full-Heusler TiPd2Sn(1 1 0) surface, 9.0-Å-thick slab by HSE06 → work function 4.37 eV
PdIn2 (I4/mcm) by OFR2 → volume 20.1 Å³/atom
LaAg2SnGe (I4mm), Ga substituting for Ge, 1 in 5 by MS1 (remark: doubtful: it includes the strain energy of another functional's geometry) → substitution energy -0.09 eV
In3Ga2P2As3 (Cm) by r²SCAN → formation energy -0.40 eV/atom
Ba5SnGe2 (Fmmm), Rb substituting for Ba (14-fold site), 1 in 20 by HSE06 → density of states within about 0.4 eV of the Fermi level 0.410 states/eV per atom
AgIn (P2_1/m) by HISS → density of states within about 0.2 eV of the Fermi level 0.260 states/eV per atom, mean Fermi velocity 12.31 10⁵ m/s
Ba2Pt3AuGa4 (P-4m2), neutral Au interstitial, 30-atom cell by optB86b-vdW → density of states within about 0.4 eV of the Fermi level 0.493 states/eV per atom
Y3Si4 (Cmcm) by PET-MAD-S 1.6 (machine-learned potential) → shear modulus (Hill average) 51.37 GPa, Young's modulus (Hill average) 123.9 GPa, Poisson's ratio (Hill average) 0.206
ScTiSi(0 0 1) surface (P4/nmm), 14.3-Å-thick slab by optPBE-vdW → surface energy 1.11 J/m2
Zr2SeTe3 (P-3m1) by r2SCAN+SOC → density of states within about 0.4 eV of the Fermi level 0.227 states/eV per atom
V4Pt5Au(1 0 1) surface (P4/mmm), 10.7-Å-thick slab by PBEsol → surface energy 2.64 J/m2
Hf2ZrC3(1 0 0) surface (I4/mmm), 9.8-Å-thick slab by r²SCAN → work function 3.31 eV